NiPd2Zn (I4/mmm) | r²SCAN | principal component of the electric field gradient at the nickel site 5.45 ×10²¹ V/m² | η_Q(Ni) 0.00 | modulus of the nickel nuclear quadrupole coupling e²Qq/h 21.4 MHz | highest-frequency Ni NQR line 10.7 MHz | principal component of the electric field gradient at the palladium site 3.57 ×10²¹ V/m² | η_Q(Pd) 0.00
PtRhF6 (C2) | r²SCAN | principal component of the electric field gradient at the rhodium site 3.23 ×10²¹ V/m² | η_Q(Rh) 0.08